bromine replacing one host atom in the outermost plane of the palladium (111) surface, Br moves off-site on relaxation by rev-vdW-DF2 => Δz of Br from the topmost clean-surface atoms (positive outward) 1.13 angstrom, off-center displacement of Br 1.30 angstrom, distance between Br and the closest Pd atom 2.50 angstrom, Bader effective charge of Br -0.22 e, maximal displacement magnitude among host atoms 0.11 angstrom
stepped Rh(211) with one Rh atom at a depth of 2.2 Å replaced by Br by rev-vdW-DF2 => Δz of Br from the topmost clean-surface atoms (positive outward) -1.72 angstrom, off-center displacement of Br 0.56 angstrom, distance between Br and the closest Rh atom 2.42 angstrom, Bader effective charge of Br -0.03 e, maximal displacement magnitude among host atoms 0.22 angstrom
bromine replacing one host atom in the outermost plane of the ruthenium (10-11) surface, Br moves off-site on relaxation by rev-vdW-DF2 => Δz of Br from the topmost clean-surface atoms (positive outward) 1.58 angstrom, off-center displacement of Br 1.97 angstrom, distance between Br and the closest Ru atom 2.54 angstrom, Bader effective charge of Br -0.34 e, maximal displacement magnitude among host atoms 0.06 angstrom
substitutional Br on one Si site 5.6 Å below the Si-terminated ZrSi2(021) surface, axes c < a < b by rev-vdW-DF2 => Δz of Br from the topmost clean-surface atoms (positive outward) -5.51 angstrom, off-center displacement of Br 0.17 angstrom, distance between Br and the closest Zr atom 2.69 angstrom, distance between Br and the closest Si atom 2.81 angstrom, Bader effective charge of Br -0.78 e, maximal displacement magnitude among host atoms 0.71 angstrom
one Br atom filling a single Ta vacancy 4.2 Å beneath the Si-terminated (10-12) facet of TaSi2, Br moves off-site on relaxation by rev-vdW-DF2 (remark: a host atom moved far off its site) => Δz of Br from the topmost clean-surface atoms (positive outward) -3.19 angstrom, off-center displacement of Br 1.12 angstrom, distance between Br and the closest Si atom 2.51 angstrom, distance between Br and the closest Ta atom 2.70 angstrom, Bader effective charge of Br -0.58 e, maximal displacement magnitude among host atoms 1.41 angstrom